DFT results

DFT (r2SCAN) run on VCoGe [F-43m] finished: theoretical density = 7.41 g cm⁻³, decomposition energy ΔE_d (compound minus competing phases) = -95 meV per atom, cohesive energy = 4.80 eV per atom
DFT (r2SCAN) run on HgBa2As2 [#59] finished: theoretical density = 6.32 g cm⁻³, decomposition energy ΔE_d (compound minus competing phases) = -30 meV per atom, cohesive energy = 3.14 eV per atom
DFT (r2SCAN) run on bismuth scandium oxide [#161] finished: r2SCAN-calculated ε_inf = 5.44
DFT (r2SCAN) run on PdLi4F2 [#156] finished: net magnetic moment μ = 0.0 μB/atom
DFT (r2SCAN) run on strontium thiocyanate [#12] finished: ion-clamped dielectric constant = 3.09, wavenumber of the lowest optical phonon at the Γ point = -11 1/cm, highest Γ-point phonon frequency including LO–TO splitting = 2136 1/cm
r2SCAN+rVV10 run on chalcopyrite ZnSnAs2 [I-42d] finished: hole effective mass in the heaviest direction = 0.37 m₀, m*_DOS,h = 1.16 m₀, energy separation to the next band at the valence band maximum = 0.00 eV, minimum energy spacing between the highest and second-highest valence bands near the band edge = 0.00 eV; vs experiment: hole mass = 0.5 m_e (preliminary value)
r2SCAN+rVV10 run on Bi2NaRb [#123] finished: volume = 32 A^3/atom
anisotropic Eliashberg theory in PBEsol run on PdNiLu2 [#225] finished: critical temperature within the anisotropic Migdal–Eliashberg formalism = 0.0 K
DFT (r2SCAN) run on pyrite-type MgSe2, temperature: 300, carriers: holes, doping: 19 finished: AMSET hole mobility along the second-best axis at 300 K = 30 cm²/(V s), POP share of the total hole scattering rate at 300 K (pure crystal) = 95 %, polar optical phonon scattering rate of holes in the pure crystal at 300 K = 64.1 per ps, hole drift mobility μ computed using AMSET at a carrier density of 10¹⁹ cm⁻³ and 300 K = 26 cm²/(V s), p-type conductivity at p = 10¹⁹ cm⁻³ and 300 K (AMSET) = 41 S/cm, peak p-type ZT at 300 K with an assumed lattice thermal conductivity = 0.87
DFT (r2SCAN) run on TaTiH3 [#65] finished: volume = 8 A^3/atom
DFT-LDA run on RhBe [Pm-3m] finished: TDDFT absorption depth at 30.4 nm = 15.8 nm, TDDFT absorption depth at 58.4 nm = 6.0 nm, 30.4 nm reflectivity calculated with time-dependent DFT = 1.03 %, 58.4 nm reflectivity calculated with time-dependent DFT = 25.9 %
DFT (r2SCAN) run on LiLuIn2 [Fm-3m] finished: theoretical density = 7.57 g cm⁻³, cohesive energy = 3.10 eV per atom, D(E_F) = 0.251 per eV per atom